Simulation summary

Q: What does r²SCAN give for the Y_Hf-F_O complex in HfSiO4 (space group #141) (charge 0)?
A: The O Bader charge (mean of 2 atoms, 3.3 Å from defect centre) is -1.48 e and the O Bader charge (mean of 3 atoms, 3.5 Å from defect centre) is -1.49 e.

Q: What does r²SCAN on r²SCAN+rVV10 geometries give for a surface O atom (bonded to 2 Hf, and to Si of the adsorbate; 1.3 Å below the adsorbate-free surface's top heavy atom) beside reacted SiH2 (turned into H3OSi (with OH from the slab, on O)) on amorphous HfO2 with 6.7 OH groups/nm² (coverage 0.84 per nm²) (remark: one small patch, and a learned potential made the glass; other products may be lower)?
A: The net Bader charge of the oxygen atom in the ground state is -1.52 e and the final-state Bader charge of O, including the core-hole charge is -0.90 e.

Q: What does r²SCAN give for the Ta_Zr-Si_Zr complex in baddeleyite (ZrO2) (charge +1, atom: O with 1 Si at 1.69 Å and 3 Zr at 2.41 to 2.84 Å, 1.7 Å from the defect)?
A: The net Bader charge on O in the ground state is -1.52 e and the Bader charge difference Δq of O (defective minus pristine crystal) is -0.16 e.

Q: What does r²SCAN give for the V_O-Sr_La complex in hexagonal La2O3 (space group #164) (charge -1, on the O site with 6 La at 2.73 Å, atom: O with 3 La at 2.33 to 2.40 Å and 1 Sr at 2.45 Å, 2.4 Å from the defect) (remark: leaves out electrons in basins with no nucleus)?
A: The net Bader charge on O in the ground state is -1.39 e and the Bader charge difference Δq of O (defective minus pristine crystal) is -0.03 e.

Task: estimate the r²SCAN result for the V_Zr-F_O complex in zircon (ZrSiO4) (charge -1, atom: O with 1 O at 1.49 Å and 1 Si at 1.70 Å, 1.9 Å from the defect).
Answer: net Bader charge on O in the ground state -0.79 e and Bader charge difference Δq of O (defective minus pristine crystal) 0.69 e

Task: estimate the r²SCAN result for C on O's site next to interstitial Li in β-Ga2O3 (space group C2/m) (charge +1, on the O site with 3 Ga at 1.84 to 1.94 Å).
Answer: q_Bader(O) for one atom 4.5 Å from the defect center -1.30 e